{"compound": "Ni/Ni(111), single adatom at an A-type step", "method": "RPBE", "distance to the closest Ni atom at the foot of the step [Å]": 2.36, "Bader charge at the step's foot [e]": 0.03, "Hirshfeld spin moment, absolute value, at the step's foot [Bohr magnetons]": 0.86}